When Zr$_2$N$_2$O (space group No. 139) is calculated with SevenNet-0 (machine-learned potential), the mean atomic volume is 18.3 Å³ per atom.
When CoAgNi (space group P3m1) (-0.75% uniaxial strain along [0001]) is calculated with DFT (r2SCAN) (remark: doubtful), the magnetic moment is 0.00 μ_B/atom.
When MgOsO$_3$ (space group No. 148) is calculated with SevenNet-l3i5 (machine-learned potential) (remark: doubtful: it relaxed to a cell whose proportions differ from the given one's by over 8%), the frequency of the lowest Γ-point optical mode (negative values denote imaginary frequencies) is 132.0 cm-1.
We ran GFN1-xTB (tight binding) on ordered Ge$_{0.375}$Si$_{0.625}$ (space group No. 156) (strained +2.25% in shear between [1$\bar{1}$00] and [0001]) and found that its ΔE vs. the undeformed cell is 1.097 meV/atom and its τ is 0.684 GPa.
When HfWO$_4$ (space group No. 7) (under biaxial strain of -0.75% in the (100) plane) is calculated with DFT (PBE), the lattice constant a is 5.245 angstrom, the unit cell dimension b is 4.892 angstrom, the lattice parameter c is 5.475 angstrom, the crystal density is 10.20 g/cm³, the average nearest-neighbour interatomic distance is 1.992 angstrom and the shortest Hf–neighbor distance in the first coordination shell is 2.032 angstrom.
We ran DFT (PBE) on ordered Mg$_{0.5}$Zn$_{0.5}$O (space group No. 156) (under biaxial strain of +1.5% in the (0001) plane) and found that its conduction-band effective mass is 0.26 mₑ.
When ordered Mg$_{0.75}$Zn$_{0.25}$Te$_{0.875}$Se$_{0.125}$ (space group No. 44) is calculated with TPSS, the conduction-band effective mass is 0.29 mₑ.
When In$_2$GaSb$_2$As (space group No. 44) is calculated with MACE-MPA-0 (machine-learned potential), the bulk modulus K is 44 GPa.
When YAuS$_3$ (space group No. 15) is calculated with DFT (PBE), the average of the 6 shortest interatomic distances from the Y site is 2.773 angstrom.
When ordered HgS$_{0.5}$Te$_{0.5}$ (space group No. 160) is calculated with DFT (LDA), the mean density of states in a window of roughly ±0.2 eV centred on E$_F$ is 0.084 states/eV per atom.
We ran DFT (r2SCAN) on Ti4CrAlN2 (space group P-6m2) (+1% uniaxial strain along [0001], other dimensions held) and found that its mean density of states in a window of roughly ±0.2 eV centred on E$_F$ is 0.544 states/eV per atom, its spin polarisation near the Fermi level is 13.03 % and its highest spin magnetic moment among all atomic sites is 2.950 Bohr magnetons.
We ran DFT (r2SCAN) on SrCrB3O7 (space group Cmme) and found that its highest spin magnetic moment among all atomic sites is 2.890 Bohr magnetons.
We ran SevenNet-0+D3(BJ) (machine-learned potential) on Sc2ZnSiO6 (space group P21/c) (+0.75% shear strain between [100] and [010]) and found that its ΔE vs. the undeformed cell is 0.138 meV/atom and its τ is 0.575 GPa.
We ran PBE+D3(BJ) on MoVS$_2$Te$_2$ (space group No. 156) (uniaxial strain ε = +0.75% along [1$\bar{1}$00]) and found that its mean ε$_{trans}$ is -0.122 %.
We ran optB88-vdW on ordered MnSe$_{0.5}$Te$_{0.5}$ (space group No. 187) and found that its highest spin magnetic moment among all atomic sites is 4.195 Bohr magnetons.
When CdZnS2 (space group Cm) is calculated with DFT (PBEsol), the directional harmonic mean hole mass ⟨1/m$_h$*⟩⁻¹ is 0.376 mₑ.
When Mg$_4$CdHgO$_6$ (space group No. 10) is calculated with DFT (PBEsol) (remark: doubtful), the directional harmonic mean hole mass ⟨1/m$_h$*⟩⁻¹ is 1.053 mₑ.
We ran GFN1-xTB (tight binding) on willemite-II Si$_3$N$_4$ (space group No. 220) (uniaxial strain ε = -1.2% along [111]) (remark: doubtful) and found that its directional harmonic mean hole mass ⟨1/m$_h$*⟩⁻¹ is 2.350 mₑ.
When SrS (space group No. 225) (with the lattice vectors of SrSe) is calculated with DFT (PBE) (remark: without LO-TO splitting), the ω$_{max}$(Γ) is 127 cm-1. In the lab, unstrained SrS (NaCl type, Fm-3m) shows a zone-centre TO phonon of 194 cm⁻¹.
We ran PET-OMAD-S+D3(BJ) (machine-learned potential) on ordered In$_{0.75}$Ga$_{0.25}$Se$_{0.75}$S$_{0.25}$ (space group No. 156) and found that its frequency of the lowest Γ-point optical mode (negative values denote imaginary frequencies) is 20.75 cm-1.
We ran HSE06@PBE on Y$_2$AsPO$_8$ (space group No. 119) and found that its computed VBM–CBM gap is 6.31 eV.
When SnGeSSe (space group Pm) is calculated with HSE06@PBE, the computed smallest direct gap is 1.257 eV.
We ran DFT (PBEsol) on VGe$_2$Sb (space group No. 160) and found that its lattice constant a is 3.631 angstrom, its lattice parameter c is 20.11 angstrom, its crystal density is 6.896 g/cm³ and its average nearest-neighbour interatomic distance is 2.571 angstrom.
When LuH$_3$O$_3$ (space group No. 173) (under biaxial strain of +3% in the (11$\bar{2}$0) plane, other dimensions fixed) is calculated with DFT (PBEsol) (remark: doubtful: a control may not isolate what it is meant to, or may not be quite as described), the directional harmonic mean hole mass ⟨1/m$_h$*⟩⁻¹ is 1.011 mₑ.
We ran DFT (LDA) on PtNiTe$_2$ (space group No. 160) (under biaxial strain of +0.5% in the (0001) plane) and found that its mean density of states in a window of roughly ±0.2 eV centred on E$_F$ is 0.506 states/eV per atom, its ⟨v$_F$⟩ is 6.960 10⁵ m/s, its ΔE vs. the undeformed cell is 0.529 meV/atom and its mean biaxial stress (tension positive) is 0.840 GPa.
When PbCdS$_2$ (space group No. 140) (pressure: 4.5 GPa) is calculated with DFT (PBE) (remark: doubtful: the gap is so narrow that the bands may be crossed or inverted), the computed VBM–CBM gap is 0.04 eV.
We ran DFT (PBE) on BaSrReSnO$_6$ (space group No. 156) and found that its ΔE$_f$ is -1.93 eV atom⁻¹.
We ran DFT (PBEsol) on γ-CuTi-type TiAg (uniaxial strain ε = +0.75% along [100]) (remark: without LO-TO splitting) and found that its ω$_{max}$(Γ) is 301 cm-1.
When HfMoN2 (space group P-6m2) is calculated with RPBE, the mean density of states in a window of roughly ±0.2 eV centred on E$_F$ is 0.644 states/eV per atom and the ⟨v$_F$⟩ is 2.670 10⁵ m/s.
We ran AM05 on SnSi$_2$O$_6$ (space group No. 21) and found that its computed smallest direct gap is 3.236 eV.
We ran PET-OMAD-S (machine-learned potential) on L12 AuCu$_3$ (with the lattice vectors of PdCu$_3$) (remark: without LO-TO splitting) and found that its ω$_{max}$(Γ) is 246 cm-1.
We ran DFT (r2SCAN) on ordered Cs$_{0.5}$Rb$_{0.5}$AgF$_3$ (space group No. 97) and found that its computed VBM–CBM gap is 0.00 eV.